First-principles data

1. WC (space group P-6m2), WC-type structure, under a constant hydrostatic tension of 2 GPa, in shear on (0001) along [1-100], other stresses relaxed, stress and strain counted from the hydrostatic state: DFT (r2SCAN) d_min(W–C) at peak stress (neighbor pairs of the unstrained lattice) 2.08 angstrom, longest W-C distance at maximum stress among pairs that are neighbours in the undeformed lattice 2.49 angstrom